Task: estimate the DFT-r2SCAN result for orthorhombic SrAg₂GeS₄(010) surface [#31] (13.0 Å thick film).
Answer: electron affinity 3.78 eV

Task: estimate the rev-vdW-DF2 result for a neutral Mg vacancy (12-fold site) in SrMg6Au4 [P-6m2] (33-atom cell).
Answer: DOS within ~0.4 eV of E_F 0.416 states/eV per atom

Task: estimate the DFT-r2SCAN result for orthorhombic intermetallic CaMg₅Ag₂(010) surface [#71] (13.0 Å thick film).
Answer: mean distance to the closest neighbouring atom 2.848 Å, separation of the film's two opposite outermost atomic planes 12.10 Å and minimum interatomic distance 2.712 Å

Task: estimate the HISS result for the (100) surface of B3N2P [I-4m2] (6.9 Å film) (remark: doubtful: it includes the strain energy of another functional's geometry).
Answer: surface energy per unit area 1.38 J/m²